Computed values

Task: estimate the r2SCAN+rVV10 with HSE06 band edges result for the alumina(100) (β-gallia structure)–rhodium(001) interface.
Answer: electron barrier 2.92 eV

Q: What does r2SCAN+rVV10 with HSE06 band edges give for a hexagonal niobium nitride (10-10) contact on strontium oxide (100) (remark: this method failed a lab check: a barrier's change between two metals on one substrate)?
A: The electron barrier is 3.96 eV and the hole barrier is 0.813 eV.

Q: What does r2SCAN+rVV10 with HSE06 band edges give for the scandium disilicate (111) (thortveitite type)–CuPd(110) interface?
A: The electron barrier is 2.53 eV.

Task: estimate the r2SCAN+rVV10 with HSE06 band edges result for a CoSn(0001) contact on tungsten diselenide (0001) (remark: this method failed a lab check: a barrier's change between two metals on one substrate).
Answer: electron barrier 0.545 eV and hole barrier 0.870 eV

Task: estimate the r2SCAN+rVV10 with HSE06 band edges result for a nickel subsulfide (10-11) contact on calcium telluride (100) (remark: this method failed a lab check: a barrier's change between two metals on one substrate).
Answer: electron barrier 1.25 eV and hole barrier 0.778 eV

Q: What does r2SCAN+rVV10 with HSE06 band edges give for a tungsten disilicide (001) contact on indium disilicate (010) (remark: this method failed a lab check: a barrier's change between two metals on one substrate)?
A: The electron barrier is 0.352 eV and the hole barrier is 4.43 eV.

Task: estimate the r2SCAN+rVV10 with HSE06 band edges result for a hafnium(0001) contact on hexagonal cadmium selenide (10-10) (remark: this method failed a lab check: a barrier's change between two metals on one substrate).
Answer: electron barrier 0.364 eV and hole barrier 1.09 eV

Q: What does r2SCAN+rVV10 with HSE06 band edges give for a Fe3Al2Si4(010) contact on lanthanum yttrium oxide (001) (remark: this method failed a lab check: a barrier's change between two metals on one substrate)?
A: The electron barrier is 2.14 eV and the hole barrier is 4.22 eV.

Q: What does r2SCAN+rVV10 with HSE06 band edges give for a rhenium(10-10) contact on boron phosphide (100) (remark: this method failed a lab check: a barrier's change between two metals on one substrate)?
A: The electron barrier is 1.15 eV and the hole barrier is 0.799 eV.

Q: What does r2SCAN+rVV10 with HSE06 band edges give for a hafnium(10-11) contact on lanthanum indate (100) (remark: this method failed a lab check: a barrier's change between two metals on one substrate)?
A: The electron barrier is 0.346 eV and the hole barrier is 4.00 eV.

Task: estimate the r2SCAN+rVV10 with HSE06 band edges result for a Ni3Sn4(100) contact on barium hydride (001), coincidence cell 4 (remark: this method failed a lab check: a barrier's change between two metals on one substrate).
Answer: electron barrier 1.43 eV and hole barrier 2.45 eV

Q: What does r2SCAN+rVV10 with HSE06 band edges give for R-3m PtTe(0001) on Pn-3m SiC2N4(100) (remark: this method failed a lab check: a barrier's change between two metals on one substrate)?
A: The electron barrier is 3.30 eV and the hole barrier is 2.26 eV.